Simulation summary

Q: What does BLYP give for tetragonal CaZnGa2Al (space group I-4m2, tetragonal) ((001) biaxial strain, ε = +3%)?
A: The mean density of states in a window of roughly ±0.2 eV centred on EF is 0.302 states/eV per atom and the direction-averaged in-plane stress σip (positive for tension) is 2.458 GPa.

Task: estimate the AM05 result for TiIr (space group Cmcm).
Answer: mean density of states in a window of roughly ±0.2 eV centred on EF 0.875 states/eV per atom and structural energy difference relative to the Cmmm form 5.79 meV atom⁻¹

Task: estimate the HSE12s+SOC result for monoclinic Nb2O3 (space group C2/c, monoclinic).
Answer: mean density of states in a window of roughly ±0.2 eV centred on EF 0.165 states/eV per atom

Q: What does rVV10 give for rhombohedral SnSe2 (space group R-3m, rhombohedral)?
A: The mean density of states in a window of roughly ±0.2 eV centred on EF is 0.275 states/eV per atom and the average electron speed at the Fermi level is 2.776 10⁵ m/s.

Q: What does rSCAN give for trigonal Co2AlSi2 (space group P-3m1, trigonal)?
A: The mean density of states in a window of roughly ±0.2 eV centred on EF is 0.284 states/eV per atom.

Task: estimate the PBEsol+SOC result for tetragonal Mn2FeAl3 (space group P4/mmm, tetragonal) (under +4.5% shear between [001] and [110]).
Answer: mean density of states in a window of roughly ±0.2 eV centred on EF 0.753 states/eV per atom, maximum atom-resolved spin moment 2.029 Bohr magnetons and maximum absolute local orbital moment 0.030 Bohr magnetons

Task: estimate the DFT-LDA result for tetragonal Sc3Pt2Zn (space group P4/mmm, tetragonal) (remark: doubtful).
Answer: mean density of states in a window of roughly ±0.2 eV centred on EF 0.574 states/eV per atom

Task: estimate the DFT (PBEsol) result for orthorhombic BaAgZn2Ga (space group Imm2, orthorhombic) (at 2 gigapascals).
Answer: mean density of states in a window of roughly ±0.2 eV centred on EF 0.491 states/eV per atom

Task: estimate the r2SCAN meta-GGA result for cubic MgLa2Ag (space group Fm-3m, cubic).
Answer: mean density of states in a window of roughly ±0.2 eV centred on EF 1.155 states/eV per atom, average electron speed at the Fermi level 3.076 10⁵ m/s, orientationally averaged unscreened plasma frequency 4.048 eV and ρ0λ averaged over transport directions 13.67 10⁻¹⁶ Ω m²

Task: estimate the HISS result for trigonal TaWCSe2 (space group P3m1, trigonal).
Answer: mean density of states in a window of roughly ±0.2 eV centred on EF 0.288 states/eV per atom

Task: estimate the BEEF-vdW result for L12 Pt3Ga (space group Pm-3m).
Answer: mean density of states in a window of roughly ±0.2 eV centred on EF 0.749 states/eV per atom and average electron speed at the Fermi level 3.333 10⁵ m/s

Q: What does DFT-LDA give for cubic Hf2PdAg (space group Fm-3m, cubic)?
A: The mean density of states in a window of roughly ±0.2 eV centred on EF is 1.005 states/eV per atom and the average electron speed at the Fermi level is 4.121 10⁵ m/s.